## rhombohedral C2OPZr4 [R-3m, no. 166]
SG4 results
computed band gap: 0.00 eV

## tetragonal Co2GeRu2Si [P4mm, no. 99]
HISS results
remark: doubtful: the cell isn't fully relaxed
computed band gap: 0.00 eV

## trigonal Au2CdGa2La [P-3m1, no. 164], +3% [0001] uniaxial strain, lateral dimensions fixed
r2SCAN results
computed band gap: 0.00 eV

## orthorhombic Be2Mg3Se2Te3 [Imm2, no. 44]
HSE06 results
computed band gap: 2.86 eV

## tetragonal CuH4NTe4W [I-4, no. 82]
LDA results
computed band gap: 0.63 eV

## tetragonal niobium tetrafluoride [I4/mmm, no. 139], +3% (001) biaxial strain
HSE06+D3(BJ) results
computed band gap: 0.00 eV

## monoclinic C2H6Zn [P21/c, no. 14]
HSE06+D3(BJ) results
computed band gap: 5.52 eV

## Ga3AlN2As2 [Pm], +1% biaxial strain in the (001) plane
HSE06 results
computed band gap: 0.00 eV

## C2HgN2 [I-42d]
EV93 results
computed band gap: 4.99 eV

## CuCr5Se8 [F-43m], -2.4% biaxial strain in the (001) plane
r2SCAN results
computed band gap: 0.00 eV

## monoclinic Cu2GeHgS2Te2 [C2, no. 5], lattice fixed to that of Cu2HgSnS2Te2
HSE06 results
computed band gap: 0.50 eV

## rhombohedral As5Ga3In3P [R3, no. 146], -0.5% strain applied along the [0001] axis
r2SCAN0 results
computed band gap: 1.43 eV

## Ge5SnS5Se [P3m1], -4.5% biaxial strain in the (10-10) plane, other dimensions held
HSE06 results
computed band gap: 0.00 eV

## Hf2SnGeO8 [Imm2]
r2SCAN results
computed band gap: 2.70 eV

## triclinic silica [P1, no. 1]
PBEsol results
computed band gap: 5.76 eV
lab value: SiO2 (quartz, P3121): band gap 9.0 eV (approximate)

## cubic Ru2Sc [Fd-3m, no. 227]
HISS results
computed band gap: 0.00 eV
lab value: Ru2Sc (C14, P63/mmc): band gap 0 eV (a metal, no gap)

## Hg3Zn5S5Se3 [P3m1], -1% biaxial strain in the (0001) plane
PBEsol results
computed band gap: 0.00 eV

## monoclinic H8N2S2Si4 [C2/c, no. 15]
GW (G0W0@r2SCAN) results
computed band gap: 5.06 eV

## orthorhombic B2Co2Y [Fddd, no. 70], lattice fixed to that of YIr2B2
PBEsol results
computed band gap: 0.00 eV

## orthorhombic Re2U, +2% (001) biaxial strain
HSE06 results
computed band gap: 0.00 eV

## orthorhombic Al3CoNi [Imm2, no. 44], +1% (100) biaxial strain, out-of-plane dimension fixed
r2SCAN results
computed band gap: 0.00 eV

## cubic BiFeO6Pb2 [Fm-3m, no. 225]
LAK results
computed band gap: 0.22 eV

## monoclinic carbon tetrafluoride [C2/c, no. 15], at 4 GPa
HISS results
computed band gap: 14.18 eV

## tetragonal SbV2 [I4/mmm, no. 139]
vdW-DF-C09 results
computed band gap: 0.00 eV